Simulation summary

When a (110) slab of GaNaSe2 (I4/mcm) is calculated with r²SCAN+rVV10, the γ_surf is 0.31 J/m2.